Relaxed structures from a DFT study of these cases:
- Pd in place of one Si atom in the top plane of the Mo/Si-terminated tetragonal MoSi2(110) surface
- Pd in place of one Si atom 2.3 Å below the Mo/Si-terminated tetragonal MoSi2(110) surface
- Pd in place of one Si atom 4.5 Å below the Mo/Si-terminated tetragonal MoSi2(110) surface

They can include metastable forms, forms that only their symmetry keeps from distorting, and reference structures, such as a clean host or a free molecule. Many lattices were held, and may come from another functional. Learned potentials proposed many of the starting structures, and made any amorphous part.

A slab (18 Mo, 1 Pd and 35 Si atoms), relaxed in rev-vdW-DF2 with the first 18 atoms held:
54
Lattice="7.8727 0 0 -3.9298 6.8142 0 0 0 24.9" pbc="T T F"
Si -0.647 1.121 5.5
Mo 1.969 1.136 5.5
Si 4.585 1.15 5.5
Mo -1.965 3.407 5.5
Si 0.651 3.421 5.5
Si 3.292 3.393 5.5
Si -3.283 5.693 5.5
Si -0.642 5.664 5.5
Mo 1.974 5.678 5.5
Mo 0 0 7.773
Si 2.616 0.014 7.773
Si -1.318 2.286 7.773
Si 1.322 2.257 7.773
Mo 3.938 2.271 7.773
Si -2.612 4.529 7.773
Mo 0.004 4.543 7.773
Si 2.62 4.557 7.773
Si 1.327 6.8 7.773
Mo 1.969 1.137 10.035
Si 4.587 1.147 10.048
Mo -1.965 3.407 10.037
Si 0.652 3.419 10.048
Si -3.281 5.689 10.049
Mo 1.973 5.679 10.035
Si -0.649 1.125 10.053
Si 3.289 3.397 10.051
Si -0.645 5.669 10.051
Si 2.617 0.004 12.327
Si -1.315 2.281 12.335
Si 1.318 2.263 12.316
Mo 3.936 2.268 12.301
Si -2.615 4.534 12.323
Mo 0.008 4.544 12.301
Si 2.629 4.551 12.327
Mo -3.927 6.809 12.305
Si 1.324 6.807 12.316
Mo -1.957 3.393 14.543
Si -0.648 1.123 14.604
Mo 1.975 1.142 14.553
Si 4.585 1.145 14.603
Si 0.656 3.419 14.602
Si 3.301 3.405 14.613
Si -0.657 5.662 14.613
Mo 1.965 5.677 14.553
Si -3.274 5.677 14.65
Si -1.316 2.282 16.849
Si 1.325 2.258 16.835
Mo 3.931 2.288 16.763
Mo -0.006 4.558 16.763
Mo -3.924 6.804 16.772
Si 1.325 6.798 16.835
Si 2.636 0.038 16.876
Si 2.59 4.552 16.876
Pd -2.62 4.544 17.236

A slab (18 Mo, 1 Pd and 35 Si atoms), relaxed in rev-vdW-DF2 with the first 18 atoms held:
54
Lattice="7.8727 0 0 -3.9298 6.8142 0 0 0 24.9" pbc="T T F"
Si -0.647 1.121 5.5
Mo 1.969 1.136 5.5
Si 4.585 1.15 5.5
Mo -1.965 3.407 5.5
Si 0.651 3.421 5.5
Si 3.292 3.393 5.5
Si -3.283 5.693 5.5
Si -0.642 5.664 5.5
Mo 1.974 5.678 5.5
Mo 0 0 7.773
Si 2.616 0.014 7.773
Si -1.318 2.286 7.773
Si 1.322 2.257 7.773
Mo 3.938 2.271 7.773
Si -2.612 4.529 7.773
Mo 0.004 4.543 7.773
Si 2.62 4.557 7.773
Si 1.327 6.8 7.773
Mo 1.968 1.137 10.028
Si 0.655 3.414 10.041
Mo 5.907 3.404 10.025
Mo 1.977 5.677 10.025
Si -0.649 1.125 10.051
Si 4.587 1.144 10.061
Si 3.29 3.397 10.051
Si -3.279 5.688 10.061
Si -0.649 5.676 10.055
Si 1.311 2.277 12.322
Mo 3.944 2.274 12.296
Si 6.558 2.275 12.321
Si -2.592 4.538 12.342
Mo 0.009 4.534 12.25
Si 2.628 4.548 12.321
Si 1.309 6.788 12.342
Mo 3.938 6.811 12.296
Si -1.302 6.807 12.401
Si 4.535 1.099 14.599
Si 7.214 1.121 14.61
Mo 1.894 1.266 14.553
Mo 5.869 3.333 14.572
Si 3.298 3.403 14.61
Si 0.604 3.503 14.635
Si -3.214 5.711 14.599
Mo 2.057 5.675 14.572
Pd -0.687 5.743 14.713
Si 2.623 0.002 16.82
Si 1.341 2.226 16.842
Mo 3.95 2.248 16.787
Si -2.545 4.496 16.844
Si 1.322 6.726 16.844
Mo -3.915 6.792 16.787
Si 6.532 2.236 16.859
Mo 0.068 4.433 16.948
Si 2.675 4.552 16.859

A slab (18 Mo, 1 Pd and 35 Si atoms), relaxed in rev-vdW-DF2 with the first 18 atoms held:
54
Lattice="7.8727 0 0 -3.9298 6.8142 0 0 0 24.9" pbc="T T F"
Si -0.647 1.121 5.5
Mo 1.969 1.136 5.5
Si 4.585 1.15 5.5
Mo -1.965 3.407 5.5
Si 0.651 3.421 5.5
Si 3.292 3.393 5.5
Si -3.283 5.693 5.5
Si -0.642 5.664 5.5
Mo 1.974 5.678 5.5
Mo 0 0 7.773
Si 2.616 0.014 7.773
Si -1.318 2.286 7.773
Si 1.322 2.257 7.773
Mo 3.938 2.271 7.773
Si -2.612 4.529 7.773
Mo 0.004 4.543 7.773
Si 2.62 4.557 7.773
Si 1.327 6.8 7.773
Mo 1.967 1.139 10.026
Mo -1.966 3.411 10.026
Mo 1.984 5.661 9.963
Si 4.59 1.142 10.121
Si 7.207 1.111 10.077
Si 0.645 3.412 10.058
Si 3.278 3.417 10.055
Si -3.271 5.694 10.058
Si -0.624 5.675 10.077
Mo 0.089 0.021 12.327
Si 2.7 0.035 12.328
Pd 5.211 0.066 12.334
Si 6.494 2.223 12.328
Si 1.305 2.286 12.329
Mo 3.859 2.409 12.329
Mo -0.058 4.476 12.327
Si -2.628 4.558 12.329
Si 2.571 4.643 12.335
Mo 1.964 1.142 14.601
Si 7.218 1.1 14.602
Si 4.584 1.151 14.561
Mo -1.967 3.415 14.601
Si 0.644 3.417 14.623
Si 3.282 3.41 14.626
Si -3.276 5.697 14.623
Si -0.62 5.661 14.602
Mo 1.987 5.655 14.69
Si 2.611 0.017 16.845
Si -1.319 2.291 16.845
Mo 3.943 2.263 16.784
Mo 0 4.532 16.812
Mo -3.919 6.812 16.812
Si 1.338 2.239 16.885
Si 5.269 4.506 16.885
Si 2.621 4.555 16.928
Si 1.335 6.784 16.903
